{"compound": "MgCdZn4P4", "space_group": "C2/m", "method": "SOGGA", "atomic volume [Å3/atom]": 17}